First-principles data

[HSE06 (partly with r²SCAN force constants) + T-matrix and Boltzmann transport] 4H-SiC, V_C, polytype 4H, cubic (k) C site, charge state +2, N_def = 1E20 cm^-3, carrier scattering of phonons omitted (remark: the same calculation in r2SCAN missed its lab check on dopants that give free carriers; the defect's scattering is probably a little low; from a small supercell, whose images affect the defect strongly; a lower structure may have been missed; this charge state may not be the stable one): defect contribution to the mean phonon scattering rate at 2 THz = 0.47 ns⁻¹, defect contribution to the mean phonon scattering rate at 3 THz = 3.4 ns⁻¹, defect contribution to the mean phonon scattering rate at 4 THz = 31 ns⁻¹, defect contribution to the mean phonon scattering rate at 6 THz = 230 ns⁻¹, defect contribution to the mean phonon scattering rate at 8 THz = 110 ns⁻¹, defect contribution to the mean phonon scattering rate at 12 THz = 110 ns⁻¹